First-principles data

Task: estimate the r²SCAN+rVV10 result for MoReS₈Sn₂ (P3m1) (remark: doubtful: differences from other cells or methods may come from unequal k-meshes, smearings or other settings; without LO-TO splitting).
Answer: highest zone-center phonon frequency 428 cm-1